## LuCu4Ga in Cmmm
PET-OMAD-S (machine-learned potential) results
formation energy from the elements: -0.25 eV per atom

## orthorhombic NbRuPdCu in Pmmm
DFT-PBEsol results
DOS near E_F (about ±0.2 eV): 0.269 states/eV per atom
average Fermi velocity: 4.516 10⁵ m/s
polycrystalline shear modulus in the Voigt-Reuss-Hill approximation: 101.1 GPa
isotropic Young's modulus in the Voigt–Reuss–Hill (VRH) scheme: 265.2 GPa
isotropically averaged Drude plasma energy: 3.497 eV
ρ × λ (directional average): 23.50 10⁻¹⁶ Ω m²

## trigonal K2ThSb2 in P-3m1
DFT-r2SCAN results
electron band mass: 0.67 mₑ

## monoclinic HfIn5Pt4 in C2/m
DFT-r2SCAN results
DOS near E_F (about ±0.4 eV): 0.252 states/eV per atom
polycrystalline shear modulus in the Voigt-Reuss-Hill approximation: 48.23 GPa
isotropic Young's modulus in the Voigt–Reuss–Hill (VRH) scheme: 128.8 GPa
ω_max(Γ) of the simulation cell: 184.8 cm⁻¹
formation energy referenced to the P-3m1 phases of Hf3Pt2 and In3Pt2: -52.03 meV atom⁻¹
Poisson's ratio (Voigt–Reuss–Hill average): 0.336

## tetragonal Pd2InAl in P4/mmm
DFT-PBEsol results
ρ_0λ within the basal plane: 8.630 10⁻¹⁶ Ω m²
(ρλ)_c: 11.67 10⁻¹⁶ Ω m²
Poisson's ratio (Voigt–Reuss–Hill average): 0.360
longitudinal wave speed c_L in a polycrystal: 4.708 km s⁻¹
polycrystalline shear wave velocity: 2.204 km s⁻¹
Debye temperature from elastic constants: 295.5 K

## trigonal TaCr2SiC4 in P3m1, under 4.5 GPa
DFT-r2SCAN results
remark: without LO-TO splitting
maximum zone-center phonon frequency (no LO-TO splitting): 745 cm⁻¹

## triclinic AgCuIn2Se2S2 in P1
MACE-MPA-0 (machine-learned potential) results
volume: 25.3 Å3/atom

## tetragonal BaFe2C2 in I4/mmm
PBEsol+DMFT results
maximum long-time d-shell magnetic moment in the paramagnetic phase: 0.224 Bohr magnetons
largest equal-time local magnetic moment of any d shell: 1.705 Bohr magnetons
mass enhancement m*/m: 1.297

## tetragonal KSrBi in P4/nmm
DFT-HSE06 results
ω_max(Γ) of the simulation cell: 147.8 cm⁻¹

## rhombohedral KCuCl2 in R-3m, (0001)-plane biaxial strain: +1%
DFT-PBEsol results
remark: without LO-TO splitting
maximum zone-center phonon frequency (no LO-TO splitting): 423 cm⁻¹

## hexagonal ZnMoN2 in P63/mmc, (10-10)-plane biaxial strain: +0.75%
DFT-HSE06 results
remark: without LO-TO splitting
maximum zone-center phonon frequency (no LO-TO splitting): 768 cm⁻¹

## monoclinic KTl2InBr4 in P2/m
DFT-PBEsol results
compression modulus: 19 GPa

## trigonal In2GaAl3N6 in P3m1
DFT-r2SCAN results
volume: 12.2 Å3/atom

## trigonal MgPd3Au2 in P-3m1, lattice parameters set to MgPd3Cu2 values
EAM (force field) results
lowest q = 0 optical phonon frequency ν_opt (minus sign if imaginary): 66.18 cm⁻¹

## CoRuPd4Al6 in I4/mmm
DFT-PBEsol results
DOS near E_F (about ±0.4 eV): 0.330 states/eV per atom
polycrystalline shear modulus in the Voigt-Reuss-Hill approximation: 75.18 GPa
isotropic Young's modulus in the Voigt–Reuss–Hill (VRH) scheme: 198.1 GPa
ω_max(Γ) of the simulation cell: 366.1 cm⁻¹
Poisson's ratio (Voigt–Reuss–Hill average): 0.317
longitudinal wave speed c_L in a polycrystal: 6.047 km s⁻¹

## tetragonal ZnMnP in P4/nmm
MACE-MPA-0 (machine-learned potential) results
compression modulus: 135 GPa